Simulation summary

According to DFT (PBEsol), Pb3Sn2S2Se3 in R3m has a K0 of 56 GPa. At the PET-MAD-S 1.6 (machine-learned potential) level, ordered W0.5Mo0.5O3 in #123 shows a K0 of 215 GPa. According to DFT (PBE), half-Heusler IrMnSb has a K0 of 126 GPa. According to MACE-MPA-0 (machine-learned potential), γ′-Ni3Al in Pm-3m has a K0 of 160 GPa. Experiment gives Ni3Al (Pm-3m) a bulk modulus of 174 GPa. According to DFT (PBE), ordered In0.25Ga0.75Sb in #156 has a K0 of 42 GPa. According to r2SCAN meta-GGA, anatase HfO2 in I41/amd has a K0 of 195 GPa. In experiments on HfO2 (PbCl2 type, Pnma), the bulk modulus is 340 GPa. According to MACE-MPA-0 (machine-learned potential), BaCuNiP2 in #119 has a K0 of 72 GPa. At the PET-OMat-S (machine-learned potential) level, HfZrN2 in P-6m2 shows a K0 of 237 GPa. At the PET-OMat-S+D3(BJ) (machine-learned potential) level, S3SeSnTi in #156 shows a K0 of 39 GPa. According to r2SCAN meta-GGA, NaCl-type tin(II) sulfide has a K0 of 59 GPa. Experiment gives SnS (alpha) a bulk modulus of 36.6 GPa. At the PET-MAD-S 1.6+D3(BJ) (machine-learned potential) level, Al4Te2SeS in P3m1 shows a K0 of 28 GPa. According to vdW-DF, rhombohedral perovskite potassium niobium oxide has a K0 of 100 GPa. As measured, KNbO3 (orthorhombic, Amm2) has a bulk modulus of 143 GPa (300 K, isothermal, Murnaghan fit up to 12 GPa, X-ray diffraction under pressure). At the GFN1-xTB (tight binding) level, diamond-cubic silicon in #227 (P = 8 GPa) shows a K0 of 129 GPa. When Si (Fd-3m) at ambient pressure is measured, the bulk modulus is 98.8 GPa (isothermal). According to DFT (PBE), ordered Sc0.75In0.25N in #139 has a K0 of 188 GPa. At the PET-OMat-S (machine-learned potential) level, CdSnO2Se in P4/mmm shows a K0 of 81 GPa. According to SevenNet-l3i5 (machine-learned potential), CN2Nb2V in #107 has a K0 of 262 GPa.